Calculated properties

compound  system  functional  remark  result
SeCl(g) + e⁻ → Se(g) + Cl⁻(g)  -  r2SCAN-D4//ωB97X-D3(BJ)  not checked against measurements  thermochemical threshold energy at 0 K -0.72 eV
the gas-phase dissociative ionization e⁻ + InMe2(SiCl3) → InMe(SiCl3)⁺ + CH3 + 2 e⁻  -  ωB97M-V//ωB97X-D3(BJ)  not checked against measurements  thermochemical threshold energy at 0 K 9.03 eV
a shorted capacitor of polar (Pca21) Hf0.5Zr0.5O2 (001) between W(110) electrodes  8 cation planes thick, ordered alloy, at -2% biaxial strain, bcc W strained to fit the film, abrupt single-domain model, polarization counted from cubic fluorite  r2SCAN+rVV10  not checked against measurements  lower principal strain of the electrode to fit the film (positive if tensile) -1.7 %; higher principal strain of the electrode to fit the film (positive if tensile) 0.1 %
the aqueous cleavage of the Si-F bond of Si(SiH3)3-F (a cluster model of silicon after a halogen's etch) by water (helped by HF)  3 further explicit waters, etchant at 1 mol/L, associative path  PBE0-D3(BJ)/SMD//B3LYP-D4  this method missed its lab check; the change with temperature is unreliable  log10 of the Eyring rate per bond in s⁻¹ (80 °C, 1 mol/L of etchant) 0.6
gaseous Fe(C2H4)(CO)4  name: tetracarbonyl(ethylene)iron  B2GP-PLYP-D3(BJ)//ωB97X-D3(BJ)  not checked against measurements; the double hybrid and the other functionals disagree  adiabatic ionization energy 8.88 eV
substitutional O at a top-layer Si site of the Si-terminated C54-TiSi2(111) surface  off-site relaxation of O, indices for a cell with a < b < c  RPBE on rescaled rev-vdW-DF2 geometries  the same calculation in rev-vdW-DF2 missed its lab check on pure metals; the clean surface is partly reconstructed  substitution energy (O taken from gaseous H2O minus H2, Si returned to solid Si) -0.56 eV; segregation energy (from the like site 4.4 Å deep, negative if this site is favored) -2.60 eV
a-InGaZnO (In:Ga:Zn = 1:4:1)  H atom (neighbours Ga at 1.56 Å (which has 3 O); nearest O at 2.56 and 2.59 Å) at an O vacancy holding one H (charge -1; as H on metal; the missing O was bonded to 1 In and 2 Ga; nearest metals Ga at 1.4 Å, In at 1.9 Å, Ga at 2.1 Å, In at 3.4 Å and Ga at 3.5 Å)  HSE06 on r2SCAN geometries  such values missed their lab check, which had only other elements; a learned potential made the glass; metals trap two of the electrons, and in HSE06 such forms are almost never as stable as charge +1  quadrupole coupling C_Q of ²H 0.075 MHz; field-gradient asymmetry η 0.08
Mo(N(CH3)2)4 adsorbed on Mo(110) precovered with 14.3 Si per nm²  1.75 nm² cell  rev-vdW-DF2  this method missed its lab check on clean surfaces; includes a transfer of charge that depends on the cell, and is probably overstated  adsorption energy (negative if bound) -1.37 eV
gaseous TiCl(OMe)2⁻  triplet, anion of: chlorodimethoxotitanium  PBE0-D3(BJ)//ωB97X-D3(BJ)  the singlet is spin-contaminated, so the true gap may differ much; a ground state's spin is unsure  electronic energy of the singlet relative to the triplet 0.15 eV
one Co atom on free-standing graphene with a single C vacancy, at 4% biaxial tension  -  HSE06+rVV10 on r2SCAN+rVV10 geometries  not checked against measurements; leaving the opening costs more  barrier to pass through the sheet from where it lands 1.75 eV
surface dissociation step CoH(PF2)(PF3)* + * → Co(PF2)(PF3)* + H* on Al/Co-terminated CoAl(110)  -  harmonic transition-state theory on r2SCAN+rVV10//rev-vdW-DF2  the same calculation in rev-vdW-DF2 missed its lab check on barriers; the slab's lower magnetic state isn't used  log10 of the forward rate constant in s⁻¹ (200 °C) 12.2; log10 of the forward rate constant in s⁻¹ (300 °C) 12.4; log10 of the forward rate constant in s⁻¹ (400 °C) 12.6; log10 of the backward rate constant in s⁻¹ (300 °C, per site at unit coverages) 12.4
Si(100)-(2×1), with one H on each dimer atom  etch step (*Ge)(*Si)(*SiH)SiH + HCl(g) → (*Ge)(*SiH)SiHCl + *SiH (HCl breaking the Si-Si back bond; Ge in place of one of the site's Si neighbours), 1.18 nm² cell  transition-state theory on r2SCAN+rVV10  this method missed its lab check on barriers; a higher saddle may lie on the way; other bonds change too  log10 of the rate of crossing the barrier in s⁻¹ (from the gas at 1 Torr, per free site, 25 °C) -19.3; log10 of the rate of crossing the barrier in s⁻¹ (from the gas at 1 Torr, per free site, 250 °C) -9.6; log10 of the rate of crossing the barrier in s⁻¹ (from the gas at 1 Torr, per free site, 600 °C) -4.3; log10 of the rate constant of crossing the barrier in s⁻¹ (from the adsorbed state, 25 °C) -12.6; log10 of the rate constant of crossing the barrier in s⁻¹ (from the adsorbed state, 250 °C) -2.0